Computed values

Compound	Case	Method	Remark	Average rate of phonon scattering by defects at 0.5 THz from bond-stiffness changes alone [ns⁻¹]	Average rate of phonon scattering by defects at 1 THz from bond-stiffness changes alone [ns⁻¹]	Average rate of phonon scattering by defects at 1.5 THz from bond-stiffness changes alone [ns⁻¹]	Average rate of phonon scattering by defects at 2 THz from bond-stiffness changes alone [ns⁻¹]	Average rate of phonon scattering by defects at 3 THz from bond-stiffness changes alone [ns⁻¹]	Average rate of phonon scattering by defects at 4 THz from bond-stiffness changes alone [ns⁻¹]
Ge-I	In on a lattice site, defects of charge -1 at 1 × 10²⁰ cm⁻³, no scattering by free electrons or holes	r²SCAN + T-matrix and Boltzmann transport	this method missed its lab check on dopants that give free carriers	0.011	0.20	1.8	41	29	4.9